Simulation summary

double perovskite HoBa$_2$SbO$_6$, -3% (001) biaxial strain | PBEsol (remark: not the ground state) | maximum local spin moment: 3.849 Bohr magnetons | average in-plane stress (tensile positive): -11.63 GPa